* hydroxylated wurtzite ZnO(0001) with a bridging OH density of 5.6 × 10¹⁴ cm⁻², surface O atom (bonded to 2 H and Zn; donating 2 H bonds to O; 0.6 Å above the adsorbate-free surface's top heavy atom) beside reacted iPrOH (split into C3H7O (on Zn) and H (on O)), θ = 0.92 nm⁻²: r2SCAN ΔSCF on r2SCAN+rVV10 geometries (remark: the slab has an unscreened polarization field; other products may be lower) final-state term of ΔE<sub>B</sub>(O 1s) relative to the substrate peak 1.62 eV
* monoclinic HfO<sub>2</sub>(001) slab supported on non-crystalline SiO<sub>2</sub>, O atom (bonded to 2 Si at 1.62 to 1.63 Å with an angle of 146°; 4.3 Å from the defect's centre; 3.6 Å into the amorphous SiO2 from the interface) at an O vacancy (charge +2; 6.2 Å into the amorphous SiO2 from the interface) in a stack: PBEsol ΔSCF on HSE06 geometries (remark: atoms' shifts narrowly missed their lab check; one small model of the interface; includes a wider rearrangement of the stack; atoms move off their sites) core-hole screening contribution to the O 1s shift with respect to the same atom in the absence of the defect 0.18 eV